Computed values

amorphous InGaZnO4, 12 O atoms (those within 4 Å of the defect) at an O vacancy holding one H (charge -1; as H on metal; the missing O was bonded to 2 In, 1 Ga and 1 Zn; nearest metals In at 2.1 Å, Ga at 2.1 Å, Zn at 2.2 Å, In at 2.3 Å and Zn at 3.3 Å)
functional: r2SCAN
remark: not checked against measurements; a learned potential made the glass; it may ionize in a larger cell; metals trap two of the electrons, and in HSE06 such forms are almost never as stable as charge +1; without the cell's charged background, about 0.2 eV higher per unit of positive charge
mean initial-state ΔE_B(O 1s) relative to the same atoms with no defect: -0.06 eV

atomic O adsorbed on α-quartz SiO2(0001) with 9.7 F per nm², coverage 0.70 per nm²
functional: rev-vdW-DF2//r2SCAN+rVV10
remark: not checked against measurements; a bond of the surface opens
ΔE_ads (negative means binding): -1.43 eV
E(adsorbate/surface) − E(surface) − ½E(O₂): 1.65 eV